Calculated properties

crystal & space group & system & method & remark & result \\
\hline
orthorhombic intermetallic Ti$_3$Zn$_2$Cd & Cmmm, No. 65 & - & DFT-HSE06 & - & magnetic moment per atom 0.53 μB/atom \\
tetragonal intermetallic ZrAgZn$_2$ & P4/mmm, No. 123 & - & DFT-HSE06 & - & computed band gap 0.00 eV \\
cubic TiNH & F-43m, No. 216 & lattice parameters set to ZrNH values & DFT-HSE06 & - & computed band gap 1.29 eV \\
tetragonal intermetallic Ag$_2$ZnSn & I-4m2, No. 119 & - & DFT-r2SCAN & - & N(E) within ~0.2 eV of E$_F$ 0.326 states/eV per atom; average Fermi velocity 10.85 10⁵ m/s; isotropically averaged Drude plasma energy 7.955 eV; in-plane Drude plasma frequency 7.992 eV; intraband plasma frequency ω$_p$ (E ∥ c) 7.880 eV; direction-averaged ρλ 9.457 10⁻¹⁶ Ω m² \\
trigonal CaMg$_2$BiAs (calcium magnesium bismuth arsenide) & P3m1, No. 156 & - & PET-OMAD-S (machine-learned potential) & - & C44 31.70 GPa; ν$_{VRH}$ 0.238; longitudinal acoustic velocity (polycrystalline average) 4.041 km s⁻¹; transverse elastic wave velocity in the polycrystal 2.370 km s⁻¹; θ$_D$^el 263.7 K \\
Zr2AgAl & Pmmm & - & DFT-r2SCAN & - & V/N 19.5 Å³/atom \\
Ga2AlPSb2 & I-4m2 & - & PET-OMat-S (machine-learned potential) & - & bulk modulus 64 GPa \\
tetragonal WSiO$_4$ & I4$_1$md, No. 109 & - & MACE-MPA-0 (machine-learned potential) & without LO-TO splitting & highest phonon wavenumber at q = 0 (without LO–TO splitting) 821 cm^-1 \\